First-principles data

formula, symmetry, system, theory, remark, result
Sn substituted at the Ta position in non-crystalline Ni₅₀Ta₅₀, -, unweighted average over sites, RPBE on r2SCAN geometries, not checked against measurements; a learned potential made the glass; only 2 sites gave a value; sites were chosen for an easy hop of the host's atom, attractive interaction energy with a neighbouring Ta vacancy (negative if repulsive) 0.57 eV; hopping barrier to a neighbouring vacant Ta site 0.20 eV
GaAlSb₂, P4̄m2, "Ti-on-Ga substitution (Ti_Ga), atomically ordered alloy", HSE06 hybrid DFT, this method missed its lab check, highest stable charge q 0.00 e; minimum stable charge q_min -1 e
SiFI3 adsorbed on Si-terminated Mo5Si3(110), -, -, RPBE//rev-vdW-DF2, the same calculation in rev-vdW-DF2 missed its lab check, "ΔE_ads (negative for stable adsorption) 0.42 eV; formation energy referenced to gas-phase HF, SiH₄, HI and H₂ -2.39 eV"
the gas-phase dissociative ionization e⁻ + PdH(hfac) → PdH + hfac⁺ (rearranged) + 2 e⁻, -, hfac: hexafluoroacetylacetonato, B2GP-PLYP-D3(BJ)//ωB97X-D3(BJ), not checked against measurements, thermochemical threshold at 0 K 13.03 eV
cassiterite (SnO₂), -, "Ru-on-Sn substitution (Ru_Sn), charge +1, spin 3/2, about D2h symmetry, nucleus: Sn with 6 O at 2.04 to 2.12 Å, 3.2 Å from the atom with the most spin, mean of 2 alike", PBEsol on HSE06 geometries, -, local spin population from Voronoi analysis 0.016 electrons
HCHO* → HCO* + H* on EtCp-precovered Ru(0001) (1.9 EtCp/nm²), -, slab area 1.59 × 10⁻¹⁴ cm² per cell, optB88-vdW//rev-vdW-DF2, the same calculation in rev-vdW-DF2 missed its lab check on clean surfaces' barriers, Ea from the adsorbed reactant 0.13 eV
alpha-Al₂O₃, R3̄c, "Mo-on-Al substitution (Mo_Al), charge 0, spin 3/2, about C3 symmetry, nucleus: Al with 6 O at 1.85 to 2.00 Å, 3.53 Å from the atom with the most spin, mean of 3 alike", DD-PBE0 on HSE06 geometries, the isotropic part lacks core polarization, isotropic component of the aluminum-27 hyperfine interaction 5.00 MHz; ²⁷Al anisotropic hyperfine constant b (A∥ = a + 2b) 0.70 MHz
the reaction Ir(CO)* → Ir* + CO* on Si-terminated IrSi(011) (axes b < a < c) precovered with 15.3 Si per nm², -, 1.57 nm² cell, optB88-vdW//rev-vdW-DF2, "the same calculation in rev-vdW-DF2 missed its lab check on clean surfaces' barriers; the surface itself rearranges; the layer rearranges into a lower form than its reference; an adsorbed state may be short-lived; the barrier may be far too high, as the path may not begin at the reactant's lowest pose; the layer is metastable; only an estimate, as no saddle converged", Ea from the adsorbed reactant 0.63 eV
monoclinic ZrO₂, -, "vacancy–Sc defect pair (V_O–Sc_Zr), lowest-energy structure taken separately for each charge", DD-r2SCAN, its two charges lie on unlike sites or axes; not checked against measurements, "(+/0) defect level above the top of the valence band 4.35 eV; pressure coefficient of the (+1/0) transition level relative to the valence band maximum 3 meV/GPa; pressure coefficient of the (+1/0) transition level relative to the conduction band, as depth below the CBM -1 meV/GPa"
amorphous InGaO_x (In/Ga = 1/1), -, "O atom (bonded to 1 In and 2 Ga; 3.31 Å from the defect) at an O vacancy (charge +2; the missing O was bonded to 2 In and 1 Ga; nearest metals In at 2.3 Å, In at 2.4 Å, Ga at 3.3 Å, In at 3.4 Å and In at 3.6 Å)", r2SCAN meta-GGA, such values missed their lab check; a learned potential made the glass, ¹⁷O C_Q 6.27 MHz; EFG tensor asymmetry 0.62
pre-reaction complex of the gas-phase silylation RuF₅ + SiH₂Cl₂ → Ru(SiHCl₂)F₄ + HF, -, S = 3/2, r2SCAN-D4//ωB97X-D3(BJ), not checked against measurements, enthalpy relative to the separated reactants at 298 K -88.2 kJ/mol
Ia-3 In₂O₃ with 4.8×10²⁰ Zr atoms/cm³ occupying 1.56% of the In positions, -, "neutral charge state, periodic dopant images, 6 O nearest neighbours, cell held at the pristine r2SCAN lattice, site symmetry 2", r2SCAN meta-GGA, "not checked against measurements; another form is close in energy, and other methods may prefer it", "shift of the Fermi level relative to the conduction band edge due to spin-orbit coupling (rigid-band undoped host, same electron count) -0.001 eV"
amorphous Ga₂O₃, -, "O atom (of a hydroxyl; neighbours Ga at 1.90 Å (which has 5 O), Ga at 2.10 Å (6 O); H at 0.973 Å; 0.97 Å from the defect) at interstitial H (charge +1; as a hydroxyl; nearest metals Ga at 2.3 Å, Ga at 2.6 Å, Ga at 2.7 Å, Ga at 2.7 Å and Ga at 2.9 Å)", LAK on r2SCAN geometries, such values missed their lab check; a learned potential made the glass, ¹⁷O C_Q -6.40 MHz; EFG tensor asymmetry 0.66
"H₃PO₄(aq) cleavage of Si-O in Si(CH₂NH₂)(OH)₂-OSiH₃, a model cluster for a low-k film or a monolayer of silane", -, "with 3 extra explicit water molecules and 1 M etchant, via an associative route", PBE0-D3(BJ)/SMD//B3LYP-D4, this method missed its lab check, "ΔG(separated reactants → reactant complex) at 25 °C -50.2 kJ/mol; Gibbs free energy of the first transition state (Si-O bond formation) relative to the separated reactants at 25 °C -15.1 kJ/mol; Gibbs energy of the addition intermediate at 25 °C measured from the isolated reactants -24.0 kJ/mol; ΔG(TS2, Si–O cleavage + H transfer) vs. separated reactants at 25 °C 2.8 kJ/mol; ΔGPC relative to isolated reactants (T = 25 °C) -42.2 kJ/mol"
low quartz (SiO₂), -, "S–Ga defect pair (S_O–Ga_Si), charge 0, spin 1/2, about C1 symmetry, nucleus: Si with 3 O at 1.59 to 1.60 Å and 1 S at 2.12 Å, 2.12 Å from the atom with the most spin", r2SCAN on HSE06 geometries, -, local spin population from Voronoi analysis 0.002 electrons
amorphous InZnO_x (In/Zn = 1/3), -, "12 non-hydroxyl O atoms (those within 4 Å of the defect) at interstitial H (charge +1; as a hydroxyl; nearest metals Zn at 2.4 Å, Zn at 2.4 Å, Zn at 2.6 Å, In at 2.6 Å and In at 2.9 Å)", r2SCAN meta-GGA, "not checked against measurements; a learned potential made the glass; without the cell's charged background, about 0.2 eV higher per unit of positive charge", average initial-state O 1s core-level binding energy shift relative to the same atoms in the defect-free structure 0.11 eV